Within DFT-r2SCAN, the (101) surface of LiLu4Ge4 (Pnma) is found to have a work function of 3.67 eV.

The (211) face of Ti3Si (#86) was studied in DFT-PBEsol, where its work function equals 4.23 eV.

Within r2SCAN+rVV10, the (20-21) face of NiAs-type ScTe is found to have a work function of 3.20 eV.

Within DFT-r2SCAN, the (10-14) face of YIr3 (#166) is found to have a work function of 3.67 eV.

Within DFT-r2SCAN, the (112) face of FeGa (#123) is found to have a work function of 4.40 eV.

Within DFT-r2SCAN, the (110) face of Cu2BeGeTe4 (#82) is found to have a work function of 5.19 eV.

Within r2SCAN+rVV10, the (310) surface of Hf2Sb3Te (Pnnm) is found to have a work function of 4.58 eV.

The (301) face of Rh8Ir (#139) was studied in DFT-r2SCAN, where its work function equals 5.21 eV.

Within DFT-r2SCAN, the (001) face of CaScBi (#139) is found to have a work function of 2.03 eV.

The (310) face of Nb4ZnSi (#124) was studied in DFT-r2SCAN, where its work function equals 3.85 eV.

Within DFT-r2SCAN, the (221) face of Ce3Sn5 (#63) is found to have a work function of 3.81 eV.

The (100) face of Ti5InSb2 (#140) was studied in DFT-r2SCAN, where its work function equals 3.34 eV.

Within DFT-r2SCAN, the (30-2) face of Pr2Dy3Si4 (#14) is found to have a work function of 3.30 eV.

The (0001) surface of Y2Zr2N3 (R-3m) was studied in DFT-r2SCAN, where its work function equals 3.91 eV.

The (012) face of Nb8Fe (#69) was studied in r2SCAN+rVV10, where its work function equals 3.76 eV.

The (201) face of In3Se2S2 (#12) was studied in DFT-r2SCAN, where its work function equals 4.14 eV.